Simulation summary

formula, space group, theory, computed bandgap energy [eV]
Mg3H2Cl4, I4/mmm, revPBE+D3(BJ), 3.87